Computed values

Crystal  Space group  Case  Theory  Result
CoAgAl5  R3m  on the lattice of CoCuAl5  DFT-PBEsol  total magnetic moment per atom 0.1 μ_B/atom
TiNb6Ge  Amm2, No. 38  -  MACE-MPA-0 (machine-learned potential)  formation energy from the elements -0.1 eV per atom